DFT results

[DFT (r2SCAN)] CaCu2 [Imma]: magnetization M = 0.0 μB per atom
[DFT (r2SCAN)] monoclinic Cu7Se4Tl [Cm, no. 8]: density = 7.51 g/cm^3, E_compound − E_competing phases = 32 meV atom⁻¹, E_coh per atom = 3.47 eV/atom; vs experiment: Cu7Se4Tl (crookesite, I-4): density 6.9 g/cm³